vacancy-ordered double perovskite K2TiCl6, (111) face, slab thickness = 16.9 Å by hybrid DFT (HSE06) => calculated electronic band gap 3.58 eV
GeSnC3 [Imm2, #44] by DFT (PBEsol) (remark: doubtful: it relaxed to a cell whose proportions differ from the given one's by over 8%) => ΔEf 1.04 eV per atom
La4YGa5 [P4/mmm, #123], (110) face, slab thickness = 10.3 Å by hybrid DFT (HSE06) => electron work function 2.90 eV
Ga6NP5 [P3m1, #156], neutral vacancy on the gallium sublattice (site 3 of 6), 48-atom supercell, referenced to the pure elements by DFT (r2SCAN) (remark: doubtful) => ΔEf 4.37 eV
IrSn2 [Fm-3m], (311) surface, 5.7 Å film by hybrid DFT (HSE06) => electronic density of states near the Fermi level (within about 0.2 eV) 0.425 states/eV per atom
stannite-type Cu2HgGeS4, substitutional tellurium impurity at the germanium site, 1 of 4 replaced by r2SCAN+D3(BJ)-ATM => substitutional energy 2.60 eV
IrBiSe [P21/c, #14], (100) face, slab thickness = 12.7 Å by DFT (r2SCAN) => electron affinity χ 4.35 eV
Sr2Pd2Ag [P4/mbm], (100) surface, 18.5 Å film by SevenNet-l3i5 (machine-learned potential) => E_surf 0.48 J/m²
TaPtSe3Te [Cm, #8], substitutional niobium impurity at the tantalum site, x_Nb = 16.7% by r2SCAN+D3(BJ) => electronic density of states near the Fermi level (within about 0.4 eV) 0.470 states/eV per atom
NbAu2 [I4/mmm, #139], (001) face, slab thickness = 12.1 Å by HISS => calculated electronic band gap 0.00 eV
Ta5Mo3 [P4/mmm, #123], (110) face, slab thickness = 9.1 Å by DFT (PBEsol) => electronic density of states near the Fermi level (within about 0.2 eV) 0.857 states/eV per atom
Hf4TiN4 [I4/m, #87], (001) face, slab thickness = 4.5 Å by DFT (r2SCAN) => electronic density of states near the Fermi level (within about 0.2 eV) 0.387 states/eV per atom
Y5Ru2Ga [Fmmm, #69], substitutional indium impurity at the gallium site, 1 of 4 replaced by DFT (PBEsol) => substitutional energy 0.08 eV
MgZnO2 [P2/m, #10], neutral fluorine interstitial, 32-atom host supercell by AK13 => calculated ε(lowest unoccupied) − ε(highest occupied) 0.000 eV
Li2NbO3 [C2/m, #12] by hybrid DFT (HSE06) => calculated direct band gap 2.157 eV
Sr3MgIn2 [P4/mmm, #123], (110) face, slab thickness = 11.5 Å by PET-OMat-S (machine-learned potential) => E_surf 0.39 J/m²
Nb5Ru3 [Cmmm, #65] by DFT (r2SCAN) => ΔEf -0.29 eV per atom
W3VS7Se [Pm, #6], neutral vacancy on the sulfur sublattice (site 4 of 7), 24-atom host supercell by TM => electronic density of states near the Fermi level (within about 0.4 eV) 0.366 states/eV per atom
zircon-type LuVO4, (100) face, slab thickness = 3.5 Å by DFT (r2SCAN) => E_vac − E_VBM 7.41 eV
In4P3Sb [P1], Sn substituting for Sb, 1 in 4 by hybrid DFT (HSE06) => calculated ε(lowest unoccupied) − ε(highest occupied) 0.000 eV
Rb3NiO2 [P42/mnm, #136], substitutional cobalt impurity at the nickel site, 1 of 4 replaced by BEEF-vdW => cell spin magnetic moment 5 μ_B, largest local magnetic moment (spin contribution) 1.751 μ_B
Co3RhAs4P4 [P1, #1] by optPBE-vdW (remark: doubtful) => me* 0.56 m_0
Ca2PdPtO6 [P312, #149] by DFT (r2SCAN) => calculated electronic band gap 1.64 eV
La3Sb2S [P-3m1, #164], (10-10) face, slab thickness = 7.7 Å by DFT (PBEsol) => electron work function 3.00 eV